{"formula": "amorphous oxide with a metal composition of In:Ga:Zn = 4:1:1", "case": "O atom (neighbours In at 2.02 Å (which has 5 O), In at 2.03 Å (6 O), Zn at 2.09 Å (5 O); 3.99 Å from the defect) at an O vacancy (charge +2; the missing O was bonded to 4 In; nearest metals In at 2.0 Å, In at 2.6 Å, In at 2.6 Å, In at 2.7 Å and In at 3.6 Å)", "xc": "HSE06 ΔSCF on r²SCAN geometries", "remark": "not checked against measurements; a learned potential made the glass; includes a lasting rearrangement of the glass; without the cell's charged background, about 0.2 eV higher per unit of positive charge", "oxygen 1s core-level binding energy minus its mean value in the film without defects [eV]": -0.76}
{"formula": "the gas-phase dissociative ionization e⁻ + Te(NH2)(OtBu) → Te(OtBu) + NH2⁺ + 2 e⁻", "xc": "r²SCAN-D4//ωB97X-D3(BJ)", "remark": "not checked against measurements", "thermochemical threshold at 0 K [eV]": 13.32}
{"formula": "TaN", "sg": "P-62m", "case": "Mn dissolved, rich limits set by the pure elements or spontaneous vacancies, ignoring other compounds", "xc": "r²SCAN", "remark": "not checked against measurements; may not be converged with the cell's size; this route is in doubt", "equilibrium interstitial diffusion activation energy Q in the Ta-rich limit, measured from its lowest-energy site [eV]": 7.14, "equilibrium interstitial diffusion activation energy Q in the N-rich limit, measured from its lowest-energy site [eV]": 9.84}
{"formula": "bare, unpassivated (100) TiN", "case": "Ti atom (bonded to 4 F, and to N of the surface) of intact adsorbed TiF4, coverage 0.86 per nm²", "xc": "RPBE ΔSCF on r²SCAN+rVV10 geometries", "remark": "not checked against measurements; less sure for a transition metal in a compound", "Ti 2p3/2 BE shift from Ti with 4 bonded F neighbors in TiF4 vapor (WF of the adsorbate-free surface added) [eV]": -8.88}
{"formula": "gas-phase dissociative electron attachment e⁻ + Ni(OH)(iPr-amd) → Ni(OH) + iPr-amd⁻", "case": "iPr-amd: N,N'-diisopropylacetamidinato", "xc": "r²SCAN-D4//ωB97X-D3(BJ)", "remark": "not checked against measurements", "thermochemical threshold at 0 K [eV]": 2.09}
{"formula": "initially bare tetragonal SrTiO3(001), TiO2-ended, after adsorbing 2.5 HF per nm²", "case": "1.21 nm² cell", "xc": "r²SCAN+rVV10", "remark": "a rebuilt layer, which a real surface needn't reach", "Q_Bader (mean, before modification) of surface Sr that ends up bonded to 1 added F [e]": 1.62, "mean QTAIM (Bader) atomic charge of surface Sr in the modified surface, 1 added F attached [e]": 1.63, "avg. Sr-O back bond length, surface before modification, intact bonds, surface Sr with 1 added F [Å]": 2.691, "mean d(Sr–O) of intact back bonds, post-modification, surface Sr with 1 added F [Å]": 2.738}
{"formula": "yttrium aluminum garnet (Al5Y3O12)", "case": "Be-for-Al substitution, on the 24d site with 4 O neighbours at a mean 1.77 Å", "xc": "HSE", "remark": "a further charge may be stable; not checked against measurements", "highest stable defect charge state [e]": 3, "lowest stable charge state [e]": -1}
{"formula": "amorphous oxide with a metal composition of In:Ga:Zn = 2:1:1", "case": "O atom (bonded to 2 In and 1 Zn; 3.45 Å from the defect) at an O vacancy holding one H (charge -1; as H on metal; the missing O was bonded to 1 In, 1 Ga and 1 Zn; nearest metals Ga at 1.5 Å, In at 1.9 Å, Zn at 2.4 Å, Ga at 3.4 Å and Ga at 3.6 Å)", "xc": "r²SCAN", "remark": "such values missed their lab check; a learned potential made the glass; it may ionize in a larger cell; metals trap two of the electrons, and in HSE06 such forms are almost never as stable as charge +1", "¹⁷O quadrupole coupling constant (C_Q) [MHz]": 4.53, "EFG asymmetry parameter η": 0.32}
{"formula": "SiIN(CH3)2* → SiN(CH3)2* + I* on Si/Ti-terminated Ti5Si3(0001)", "xc": "RPBE//rev-vdW-DF2", "remark": "not checked against measurements; the program warned about an electronic state", "ΔE of reaction with adsorbates at infinite separation [eV]": -0.83}
{"formula": "Si(001)-(2×1):H surface, apart from the reacting sites", "case": "reaction GaCl3(g) → GaCl2* + Cl* (dissociative adsorption) at the two atoms of one dimer (bare Si and bare Si), 2.36 nm² cell", "xc": "RPBE//r²SCAN+rVV10", "remark": "not checked against measurements", "binding energy before reaction (negative if bound) [eV]": -0.66}
{"formula": "BaF2(111) slab", "case": "reaction Ba* + F* + SiH4(g) → BaH* + SiH3F(g) at a top Ba atom (originally bonded to 7 F), 1.48 nm² cell", "xc": "r²SCAN+rVV10", "remark": "not checked against measurements", "reaction energy of the ligand's uptake [eV]": 1.35}
{"formula": "(0001) surface of GaN, three quarters of its topmost gallium atoms capped by NH2 and the remainder by NH3, after exchanging 5.7 NH2 per square nanometer for bromine", "case": "1.05 nm² cell", "xc": "r²SCAN+rVV10", "remark": "a rebuilt layer, which a real surface needn't reach; the polar slab has an unscreened field", "Q_Bader (mean, before modification) of surface Ga that ends up bonded to 1 added Br [e]": 1.68, "mean QTAIM (Bader) atomic charge of surface Ga in the modified surface, 1 added Br attached [e]": 1.61, "avg. Ga-N back bond length, surface before modification, intact bonds, surface Ga with 1 added Br [Å]": 1.944, "mean d(Ga–N) of intact back bonds, post-modification, surface Ga with 1 added Br [Å]": 1.935}
{"formula": "elementary step O3* → O2* + O* on CO-covered Ir(111) with 7.8 preadsorbed CO per nm²", "case": "1.03 nm² cell", "xc": "RPBE//rev-vdW-DF2", "remark": "the layer rearranges into a higher form than its reference, and a lower one may exist; an adsorbed state may be short-lived; it may split as it lands; no saddle, as the path falls straight to the products", "top of the proposed energy profile, referenced to the adsorbed reactant [eV]": 0.02}
{"formula": "rock-salt MgO", "case": "B–vacancy defect pair (B_Mg–V_O), charge +2, spin 1/2, about Cs symmetry, nucleus: Mg with 5 O at 2.03 to 2.21 Å, 3.05 Å from the atom with the most spin, mean of 2 alike", "xc": "DD-PBE0 on HSE06 geometries", "magnesium-25 quadrupole coupling constant eQV_zz/h [MHz]": -6.55, "Voronoi spin population of the atom [electrons]": 0.148}
{"formula": "hydroxylated monoclinic HfO2(-111), with 2.3 terminal OH and 2.3 bridging OH per nm²", "case": "gain peak (mostly the O-H stretch of OH bonded to Al and Hf) in the infrared difference spectrum (after less before, reacting groups only, field normal to the surface, 20 cm-1 line width) of the step O-H* + AlMe3 → O-AlMe2* + CH4, 1.3 nm² cell", "xc": "r²SCAN+rVV10", "remark": "such values missed their lab check in r2SCAN+rVV10; the product may have lower forms", "harmonic vibrational frequency [cm⁻¹]": 3749}
{"formula": "non-crystalline In-Zn oxide of metal composition In:Zn = 1:2", "case": "O atom (bonded to 1 In and 3 Zn; 2.83 Å from the defect) at an O vacancy holding two H (charge 0; as two H on metals; the missing O was bonded to 1 In and 3 Zn; nearest metals Zn at 1.9 Å, Zn at 2.0 Å, In at 2.1 Å, Zn at 2.7 Å and Zn at 2.9 Å)", "xc": "r²SCAN", "remark": "such values missed their lab check; a learned potential made the glass", "¹⁷O quadrupole coupling constant (C_Q) [MHz]": -1.73, "EFG asymmetry parameter η": 0.85}
{"formula": "amorphous oxide with a metal composition of In:Ga:Zn = 5:1:3", "case": "O atom (bonded to 1 Ga and 3 Zn; 3.19 Å from the defect) at interstitial H (charge -1; as H on metal; nearest metals In at 2.0 Å, In at 2.0 Å, Zn at 2.6 Å, Zn at 3.0 Å and Ga at 3.2 Å)", "xc": "r²SCAN", "remark": "not checked against measurements; a learned potential made the glass; usually not the lowest form at this charge; without the cell's charged background, about 0.2 eV higher per unit of positive charge; with the core hole its sign may differ", "initial-state contribution to the O 1s binding energy shift from the average over O atoms in the defect-free film [eV]": 0.64, "initial-state O 1s core-level binding energy shift relative to the same atom in the defect-free structure [eV]": 0.00}
{"formula": "the transition state of the gas-phase oxidative addition IrCl3 + CH3OH → IrH(CH3O)Cl3", "case": "triplet path", "xc": "ωB97X-D3(BJ)", "d(O–H) of the breaking bond [Å]": 1.48, "MBO(O–H) for the breaking bond": 0.26, "length of the forming Ir–O bond [Å]": 1.98, "Ir–O Mayer bond order (forming bond)": 0.72, "length of the forming Ir–H bond [Å]": 1.60, "Ir–H Mayer bond order (forming bond)": 0.69}
{"formula": "non-crystalline In-Ga oxide of metal composition In:Ga = 1:2", "case": "O atom (bonded to 1 In and 3 Ga; 3.84 Å from the defect) at an O vacancy holding one H (charge +1; as H on metal; the missing O was bonded to 3 In and 1 Ga; nearest metals Ga at 1.9 Å, In at 2.1 Å, In at 2.3 Å, In at 2.7 Å and In at 3.6 Å)", "xc": "r²SCAN", "remark": "not checked against measurements; a learned potential made the glass; without the cell's charged background, about 0.2 eV higher per unit of positive charge; with the core hole its sign may differ", "initial-state contribution to the O 1s binding energy shift from the average over O atoms in the defect-free film [eV]": 0.20, "initial-state O 1s core-level binding energy shift relative to the same atom in the defect-free structure [eV]": 0.09}
{"formula": "RuSi", "sg": "Pm-3m", "case": "Cr diffusing by the vacancy mechanism, on Ru's site, paired with a vacancy of Ru", "xc": "r²SCAN", "Bader charge of Cr in the lowest-energy configuration [e]": 0.33, "magnetic moment of Cr in the lowest-energy state [μB]": 0, "ground-state relaxation volume [Å3]": -8.2, "shortest Cr-Si distance in the lowest-energy state [Å]": 2.45, "shortest Cr-Ru distance in the lowest-energy state [Å]": 2.94}
{"formula": "intermediate in the aqueous cleavage of the Si-O bond of SiH2(SiH3)-OH (a cluster model of silicon) by acid hydrolysis with H3O⁺", "case": "3 further explicit waters, etchant at 1 mol/L, associative path; at this point: adduct", "xc": "B3LYP-D4/C-PCM", "Si–O_LG distance (LG: leaving group) [Å]": 2.371}
{"formula": "Cl/Al(111) at a coverage of 14.5 atoms/nm²", "case": "recoil ejection of Al2Cl6 from the surface, kick along the outward normal to the group Al2Cl6 as a whole, which has 1 Al-Cl bond to the surface and whose Al lies 1.21 Å below the highest atom, 0.83 nm² cell at 0 K, one trajectory after a recoil of 4.544 eV, the departing fragment being the kicked atoms with any ligands that hung on them, less any that have broken away", "xc": "r²SCAN molecular dynamics", "remark": "the fragment may still share charge with the slab where its flight was stopped", "m_sph of the departing fragment at t = 31.23 fs [μB]": 0.00, "m_sph of the departing fragment at t = 62.4 fs [μB]": 0.00, "m_sph of the departing fragment at t = 101.36 fs [μB]": 0.00, "m_sph of the departing fragment at t = 140.32 fs [μB]": 0.00, "m_sph of the departing fragment at t = 179.27 fs [μB]": 0.00, "m_sph of the departing fragment at t = 222.13 fs [μB]": 0.00}
{"formula": "α-cristobalite SiO2(101) with a surface F concentration of 4.9 × 10¹⁴ atoms/cm²", "case": "etch step (*O)2SiF2 + HF(g) + NH3(g) → (*O)SiF3 + *OH + NH3(g) (HF breaking the Si-O back bond, with NH3 as the proton's relay; once the site has reacted with 1 HF), 1.63 nm² cell", "xc": "rev-vdW-DF2//r²SCAN+rVV10", "remark": "not checked against measurements", "energy change on co-adsorbing the two unreacted molecules (negative means bound) [eV]": -1.01, "energy of the separated products relative to the separated reactants [eV]": -0.29, "energy of the separated products relative to the separated reactants for the best site found [eV]": -0.46, "adsorbed product complex energy with respect to the isolated reactants [eV]": -1.16, "desorption energy E_des of the volatile product [eV]": 0.87}
{"formula": "clean Cu(100)", "case": "reaction H2O → OH* + H* (dissociative adsorption), 1.01 nm² cell", "xc": "transition-state theory on rev-vdW-DF2//r²SCAN+rVV10", "remark": "r2SCAN+rVV10 missed its lab check on barriers", "log10(k/s⁻¹) from the adsorbed state at 300 °C": 5.3, "log10(k/s⁻¹) from the adsorbed state at 400 °C": 6.2}
{"formula": "TiSi2", "sg": "Fddd", "case": "added P atom, having taken the site of one Si, which it pushed off, with a the shortest axis and c the longest", "xc": "LAK + defect scattering theory", "remark": "not checked against measurements; a host atom left its site as it relaxed; probably only metastable against splitting into two defects", "average residual resistivity per at.% over crystal directions, dilute limit [μΩ cm per at.%]": 11.1}
{"formula": "hexagonal 2H-MoS2 (P63/mmc) with Mo sites 3.12% occupied by Nb (5.8×10²⁰ dopants/cm³)", "case": "bulk layered crystal, periodic array of neutral dopants, at the undoped r2SCAN+rVV10 lattice, no spin-orbit coupling", "xc": "r²SCAN on r²SCAN+rVV10 geometries", "remark": "not checked against measurements", "M_rms·V_cell for dopant scattering of holes (q = 0.57 Å⁻¹, states 0.48 eV from Ev) [eV Å³]": 84}
{"formula": "elementary step Mo(CH2CHCHCH2)3* + O* ⟶ Mo(CH2CHCHCH2)2(CH2CHCCH2)* + OH* on O-precovered Mo(110) at 9.1 O per nm²", "case": "1.75 nm² cell", "xc": "r²SCAN+rVV10//rev-vdW-DF2", "remark": "the same calculation in rev-vdW-DF2 missed its lab check on clean surfaces' barriers; the clean surface's cell may differ in width", "transition-state energy relative to that on the clean surface, both referenced to the gas phase [eV]": 3.86}
{"formula": "hydroxylated α-Al2O3(0001), with 15.3 bridging OH per nm²", "case": "band of the O-H stretch of hydrogen-bonded OH bonded to two Al (the higher in wavenumber of 2 such; 3 modes per cell) at the reacting site after the step O-H* + Si(nPr)Cl3 → O-Si(nPr)Cl2* + HCl, 1.4 nm² cell", "xc": "r²SCAN+rVV10", "remark": "the product may have lower forms", "⟨d⟩ of the stretching bonds [Å]": 0.961, "interatomic force constant along the bond axis, from the Cartesian Hessian [eV/Å²]": 48.0, "d(H···Cl/O) [Å]": 2.14}
{"formula": "bixbyite In2O3", "case": "Na-for-In substitution, C2-symmetric In site, charge -2, no free-carrier scattering, 1e20 defects/cm³, 300 K, relaxation-time approximation", "xc": "PBEsol (partly with r²SCAN force constants) + T-matrix and Boltzmann transport", "remark": "the same calculation in r2SCAN missed its lab check on dopants that give free carriers; the defect's scattering is probably a little low; the change in the bonds probably reaches beyond the atoms calculated", "cut-off frequency below which phonon modes account for 50% of the lattice heat conduction [THz]": 1.4, "MFP at the 50% point of the phonon thermal conductivity accumulation function [nm]": 120}
{"formula": "alpha-quartz GeO2", "sg": "P3121", "case": "Hf on Ge's site next to P on Ge's site, charge +1, C1 symmetry, local vibrational mode: the 2nd highest of 9, mainly a stretch of O-P", "xc": "PBEsol at r²SCAN's lattice", "remark": "its lab check passed, but had no case like this", "harmonic frequency [cm⁻¹]": 1061}
{"formula": "β-Si3N4(0001) with 6.0 OH and 6.0 NH per nm²", "case": "ordered monolayer of the aminosilane C10H16F9NSi (O-H* + R-SiMe2(NMe2) → O-SiMe2R* + HNMe2, R = 1H,1H,2H,2H-perfluorohexyl), 2 molecules per nm², 1 per cell", "xc": "BEEF-vdW on rev-vdW-DF2 geometries", "remark": "not checked against measurements; the uncoated surface has a lower, rebuilt form", "per-molecule reaction energy ΔEr (from the uncoated surface and gaseous reactant, ΔEr < 0 favorable) [eV]": -1.29}
{"formula": "4H-SiC", "sg": "P6_3mc", "case": "B–B defect pair (B_Si–B_Si), 4H polytype, charge 0, C1 symmetry, local vibrational mode: the 2nd highest of 4, mostly of atoms other than the defect's B and B, in a phonon gap", "xc": "r²SCAN", "fraction of the mode's kinetic energy on a C atom 1.71 Å from the defect's B atom": 0.27, "fraction of the mode's kinetic energy on a C atom 1.72 Å from the defect's B atom": 0.17, "fraction of the mode's kinetic energy on a C atom 1.97 Å from the defect's B atom": 0.13, "fraction of the mode's kinetic energy on a C atom 1.60 Å from the defect's B atom": 0.03, "E_kin(atom)/E_kin(mode) for the defect B closer to its nearest C": 0.02}